DFT results

Crystal, Symmetry, Theory, Saturation magnetisation μ_0M_s [T]
CsPuGeSe3, P2_1/m, r2SCAN+rVV10, 0.29